When an As(S) center (next to 3 Zr) in ZrMoS4 in P-6m2, #187 (site fraction 1/16) is calculated with PBE+D3(BJ), the substitution energy E_sub is 2.47 eV. When a S(N) center in TaNbN in P4/nmm, #129 (site fraction 1/8) is calculated with MACE-MPA-0 (machine-learned potential), the substitution energy E_sub is 1.90 eV. When a Cu(Zn) center in Mg3Zn2CdO6 in P31m, #157 (site fraction 1/6) is calculated with r2SCAN+rVV10, the substitution energy E_sub is 2.76 eV. We ran GGA-PBE on a C(N) center in wurtzite AlN (+2.4% (0001) epitaxial strain, dopant fraction 1/24) (remark: doubtful: it includes the strain energy of another functional's geometry) and found that its substitution energy E_sub is 4.50 eV. We ran optB88-vdW on As substituting for S in Hg2STe in P-4m2 (under -0.5% of biaxial strain in the (001) plane, 1 in 8) and found that its substitution energy E_sub is 1.22 eV. We ran PET-OMAD-S (machine-learned potential) on a Sb(Te) center (3-fold site) in SnGe2SeTe2 in P3m1, #156 (site fraction 1/8) and found that its substitution energy E_sub is 0.52 eV. When a Cd(Al) center (site 2 of 4) in Al4Se3S in P3m1, #156 (site fraction 1/16) is calculated with r2SCAN+D3(BJ)-ATM (remark: doubtful), the substitution energy E_sub is 1.35 eV. We ran GGA-PBEsol on an Ag(Mg) center (site 1 of 3) in Mg4H7F in Amm2, #38 (site fraction 1/8) and found that its substitution energy E_sub is 3.45 eV. When O substituting for N in TiTaCN in R3m (1 in 7) is calculated with GGA-PBE (remark: doubtful: it includes the strain energy of another functional's geometry), the substitution energy E_sub is -1.33 eV. We ran LDA on a Cd(Mn) center in monoclinic CuMnO2 (site fraction 1/9) (remark: not the ground state; doubtful: it includes the strain energy of another functional's geometry) and found that its substitution energy E_sub is 0.80 eV. We ran GGA-PBEsol on a H(O) center (next to 3 Mg and 3 Zn) in Mg3ZnO4 in R-3m, #166 (site fraction 1/16) and found that its substitution energy E_sub is 6.16 eV. We ran PET-OMAD-S (machine-learned potential) on a Mg(Al) center (site 2 of 5) in GaAl5Sb6 in Pm, #6 (site fraction 1/10) and found that its substitution energy E_sub is 0.28 eV. When an Ag(Sn) center in PbSnSTe in R3m, #160 (site fraction 1/7) is calculated with GGA-PBEsol (remark: doubtful), the substitution energy E_sub is 1.11 eV. We ran SCAN on a Sn(Ga) center in InGaAl2Sb4 in Amm2, #38 (site fraction 1/4) (remark: doubtful: it includes the strain energy of another functional's geometry) and found that its substitution energy E_sub is 0.83 eV. We ran rVV10 on a Br(S) center in PdSeS in P2_1/c, #14 (site fraction 1/8) and found that its substitution energy E_sub is 0.48 eV. We ran SCAN on N substituting for C in Y2CH2 in P-3m1 (1 in 6) (remark: doubtful: it includes the strain energy of another functional's geometry) and found that its substitution energy E_sub is -3.09 eV. We ran GGA-PBE on a Ge(Si) center (site 5 of 5) in SiSn in Cm, #8 (site fraction 1/15) and found that its substitution energy E_sub is -0.22 eV. When Zr substituting for Sc in ScTaO4 in C2/c (1 in 4) is calculated with r²SCAN, the substitution energy E_sub is 1.55 eV. When a Ni(V) center in VWN2 in Imm2, #44 (site fraction 1/8) is calculated with r2SCAN+rVV10 (remark: doubtful: it includes the strain energy of another functional's geometry), the substitution energy E_sub is 2.60 eV. We ran PET-OMat-S (machine-learned potential) on a Hf(Mo) center in Mo in Im-3m, #229 (site fraction 1/32) and found that its substitution energy E_sub is -0.43 eV. When a Si(P) center (next to 3 Ag and 6 Ca) in Ca3Ag3P2Bi in P3, #143 (site fraction 1/6) is calculated with revPBE (remark: doubtful: it includes the strain energy of another functional's geometry), the substitution energy E_sub is 1.51 eV. When Cl substituting for Se in HfSn2S5Se in P3m1 (1 in 4) is calculated with r2SCAN+D3(BJ), the substitution energy E_sub is -0.58 eV. When a Ge(Si) center (next to 4 Ni and 5 Pd) in PdNiSi in Cm, #8 (site fraction 1/9) is calculated with r²SCAN (remark: doubtful: it includes the strain energy of another functional's geometry), the substitution energy E_sub is 0.82 eV. When a Si(Al) center in Sr2AlTaO6 in C2/m, #12 (site fraction 1/4) is calculated with PET-OMat-S (machine-learned potential), the substitution energy E_sub is 2.09 eV.